compound	space group	case	functional	remark	quadrupole coupling constant e²qQ/h for ⁵¹V [MHz]
3C-SiC	F-43m	vanadium (V, which isn't a vacancy) on Si's site, 3C polytype, charge 0, spin 1/2, about D2d symmetry, nucleus: V with 4 C at 1.96 Å, part of the defect and with the most spin	DD-PBE0 on HSE06 geometries	not checked against measurements	-7.13